With LAK ΔSCF on r2SCAN geometries, we obtain for an In atom (with a share of the trapped electrons; neighbours O at 2.12, 2.21, 2.24 and 2.42 Å; nearest metal In at 2.77 Å; 4.03 Å from the defect) at interstitial H (charge -1; as a hydroxyl; nearest metals Zn at 2.4 Å, Zn at 2.4 Å, Ga at 2.5 Å, In at 2.9 Å and Ga at 2.9 Å) in low-density a-InGaZnO4 (ρ = 5.53 g/cm³) (remark: not checked against measurements; a learned potential made the glass; metals trap two of the electrons, and in HSE06 such forms are almost never as stable as charge +1; includes a lasting rearrangement of the glass; without the cell's charged background, about 0.2 eV higher per unit of positive charge) an In 3d BE shift vs. mean In BE of the defect-free film of -0.24 eV.